Simulation summary

N absorbed interstitially just beneath the NiSi(111) surface with Ni/Si termination, axes b < a < c, the most weakly bound atom of an adsorbed layer of 5.2 N atoms/nm² (4 per cell), with the others left on the surface, most stable site 2.15 to 4.3 Å deep
functional: r²SCAN+rVV10 on rescaled rev-vdW-DF2 geometries
remark: the same calculation in rev-vdW-DF2 missed its lab check on pure metals; the layer reconstructs the surface, and other reconstructions may be lower
energy relative to N on the surface: 2.37 eV